First-principles data

a single Fe adatom at a close-packed step of Rh(100)
functional: DFT-PBEsol
distance to the nearest Rh atom at the step's foot: 2.42 Å
Bader charge at the foot of the step: 0.52 e
magnitude of the Hirshfeld spin moment at the step's foot: 3.24 μB